At the DFT-HSE06 level, Mo replacing Si in 4H-SiC (4H polytype, charge -1, spin 3/2, on the quasi-cubic site of Si, about Cs symmetry, nucleus: Si with 4 C at 1.85 to 1.91 Å, 3.16 Å from the atom with the most spin, mean of 2 alike) shows a N↑ − N↓ in the atom's Voronoi cell of 0.033 electrons, a l = 0 projected spin population in the atom's PAW sphere of 0.005 electrons, a p contribution to the site's PAW-sphere spin magnetisation of 0.009 electrons and an integrated d spin density inside the atomic PAW sphere of 0.004 electrons. At the DFT-HSE06 level, Y replacing Hf adjacent to Nb replacing Hf in monoclinic HfO₂ (charge +1, spin 1/2, about C1 symmetry, nucleus: Hf with 7 O at 2.06 to 2.18 Å, 2.16 Å from the atom with the most spin) shows a N↑ − N↓ in the atom's Voronoi cell of -0.014 electrons, a l = 0 projected spin population in the atom's PAW sphere of -0.001 electrons, a p contribution to the site's PAW-sphere spin magnetisation of -0.001 electrons and an integrated d spin density inside the atomic PAW sphere of -0.014 electrons.